| Formula | Case | Functional | Remark | Shortest bond from adsorbate O to surface Hf [Å] | Shortest hydrogen bond (O-H···O, from the adsorbate's H to the acceptor) [Å] | Largest change in O-H bond length on adsorption [Å] | Largest change in C-O bond length on adsorption [Å] | Largest change in C-H bond length on adsorption [Å] |
|---|---|---|---|---|---|---|---|---|
| MeOH adsorbed on bare amorphous HfO2 | coverage 0.84 per nm², intact | r2SCAN+rVV10 | one small patch, and a learned potential made the glass; at best metastable, as a reacted form is lower in r2SCAN+rVV10 | 2.20 | 1.71 | 0.050 | 0.019 | -0.010 |